Simulation summary

Compound; Space group; Case; Theory; Remark; Result
monoclinic Ga2O3; -; native O interstitial (O_{i}), defect charge -1, electron spin 1/2, point symmetry close to Ci; DD-PBE0 on HSE06 geometries; this charge is never the stable one; "total net spin on gallium atoms -0.03 electrons; total net spin on oxygen atoms 1.03 electrons"
InGaZnO4; P2/m; W on In's site next to a vacancy of In, Ga and Zn ordered in rows, charge +2, spin 1, on the In site with 6 O at a mean 2.19 Å and the In site with 6 O at a mean 2.19 Å, about C2 symmetry; PBEsol on HSE06 geometries; -; "total net spin on gallium atoms -0.01 electrons; total net spin on indium atoms -0.02 electrons; total net spin on oxygen atoms 1.87 electrons; total net spin on tungsten atoms 0.00 electrons; total net spin on zinc atoms 0.16 electrons"
GaN; -; interstitial Ti (Ti_{i}), charge state +2, S = 1, approximately C_3v symmetry; PBEsol on HSE06 geometries; -; "total net spin on gallium atoms 0.26 electrons; total net spin on nitrogen atoms 0.44 electrons; total net spin on titanium atoms 1.30 electrons"
GaP; -; native P interstitial (P_{i}), q = 0, S = 1/2, approximate Cs symmetry; PBEsol on HSE06 geometries; -; "total net spin on gallium atoms 0.17 electrons; total net spin on phosphorus atoms 0.83 electrons"
Si; -; Ga-vacancy complex (Ga_{Si}–Vac_{Si}), charge state -1, S = 1, approximately C_3v symmetry; HSE06; -; "total net spin on gallium atoms -0.01 electrons; total net spin on silicon atoms 2.01 electrons"
bixbyite In2O3; -; substitutional Ga impurity at the In site (Ga_{In}), S = 1/2 center of charge +1 and roughly C1 symmetry, on the In site coordinated by 6 O at 2.18 Å on average; r2SCAN on HSE06 geometries; -; "total net spin on gallium atoms -0.01 electrons; total net spin on indium atoms -0.03 electrons; total net spin on oxygen atoms 1.03 electrons"